First-principles data

With DFT (r2SCAN), we obtain for B1 Co1 Gd1 Ni3 (P6/mmm) a theoretical band gap of 0.00 eV. Calculations on Pb1 Sc2 Se4 (Cmcm) with hybrid DFT (HSE06) yield a theoretical band gap of 1.42 eV. Calculations on Nb3 Si4 Zr2 (Pnma) with DFT (r2SCAN) yield a theoretical band gap of 0.00 eV. Calculations on Ca1 Ge1 Lu1 Pd6 (P2₁/m) with DFT (r2SCAN) yield a theoretical band gap of 0.00 eV.